DFT results

Q: What does r2SCAN-D4//ωB97X-D3(BJ) give for dissociative electron capture by AgCl to give Ag + Cl⁻ in the gas phase (remark: not checked against measurements)?
A: The thermochemical threshold energy at 0 K is -0.39 eV.

Q: What does r2SCAN on r2SCAN+rVV10 geometries give for a free-standing (100) slab of tetragonal (P42/nmc) Hf0.5Zr0.5O2 with 8 cation layers (indices based on a 3.6 × 3.6 × 5.2 Å unit cell, alternating Hf/Zr layers, 3 NH substituted for O per 37 Å² on each side) (remark: not checked against measurements)?
A: The energy of the crystal that it was cut from relative to the bulk monoclinic (P21/c) phase is 113.7 meV per cation.